Calculated properties

Crystal	System	Method	Ge-F bond distance (bond to the leaving group) [Å]
intermediate in the aqueous cleavage of the Ge-F bond of Ge(OH)3-F by HF with H3O⁺	3 further explicit waters, etchant at 1 mol/L, its parts already together, associative path; at this point: adduct	B3LYP-D4/C-PCM	1.837